Simulation summary

Task: estimate the PBEsol at r²SCAN's lattice result for a magnesium–nitrogen defect pair (Mg_Hf–N_O) in hafnium zirconium oxide HfZrO4 (No. 7) (polar orthorhombic phase, Hf and Zr in alternate (001) planes, charge +2, at a 3-fold site of O, C1 symmetry).
Answer: average distance between the defect N atom and 2 neighboring O atoms 1.356 Å

Task: estimate the r²SCAN result for N on O's site next to Sc on Hf's site in HfO2 (Pca21) (charge +3, at a 3-fold site of O, C1 symmetry).
Answer: average distance between the defect N atom and 2 neighboring O atoms 1.361 Å and total spin magnetic moment 1 μB